Compound; Space group; System; Functional; Remark; Result
Bi2NiGaO6; R3; (0001) surface, ending in Ga over 3 O and, on the other side, ending in Bi over 3 O; DFT-r2SCAN; -; "surface energy averaged over both terminations 0.83 J m⁻²; average of the principal surface stresses (mean of both faces, tension positive) 0.3 N/m"
Sr3BN3; P4/mmm; N vacancy, site 1c at 0.5 0.5 0; r²SCAN with HSE06 band edges; further charges may be stable; "(2+/+) thermodynamic transition level above the valence band edge 0.91 eV; (2+/+) thermodynamic transition level below the conduction band edge 0.41 eV; (+/0) thermodynamic transition level below the conduction band edge 0.01 eV"
hexagonal Ba3YIr2O9; -; -; DFT-r2SCAN; -; Fermi-level DOS including spin-orbit effects 0.36 per eV per atom
FeSi2; P4/mmm; (101) surface, ending in Si over Fe; DFT-r2SCAN; -; shift of the outer Si atoms toward the vacuum, relative to the slab midplane -0.09 Å
collinsite (Ca2Mg(PO4)2·2H2O); -; Mg vacancy; r²SCAN with HSE06 band edges; further charges may be stable; "ZPL energy for electron capture by the -1 charge state 5.11 eV; structural relaxation energy after a defect of charge -1 captures an electron 2.11 eV; mean phonon energy Eph for capture of an electron by the -1 charge state 101 meV; lower bound on the Huang–Rhys factor S for electron capture in charge state -1 20.9; classical activation energy for non-radiative electron capture by a centre of charge -1 1.06 eV; luminescence peak if a centre of charge -1 captures an electron radiatively 3.00 eV"
rhombohedral Cs3(B12H12)Br(10-11); R-3m, #166; terminated by a half layer of Cs2Br, with H beneath, from the bulk band edges; DFT-HSE06; -; ionization energy 6.30 eV
YFe6Ga6; Immm; (010) surface, ending in YGa4 over Ga and, on the other side, ending in Ga over 6 Fe; DFT-r2SCAN; -; "surface energy averaged over both terminations 1.60 J m⁻²; average of the principal surface stresses (mean of both faces, tension positive) 2.0 N/m"
Ba2Sn; Pnma; (100) surface, ending in Ba over Ba and 2 Sn; DFT-r2SCAN; -; mean in-plane tensile surface stress 0.9 N/m